compound & space group & system & functional & CBM effective mass [m₀] \\
\hline
Bi$_{5}$SbS$_{2}$Te$_{7}$ & Cm & nanosheet, 2L & rVV10 & 0.09 \\
Na$_{2}$CsH$_{3}$ & Immm & - & mBEEF & 0.57 \\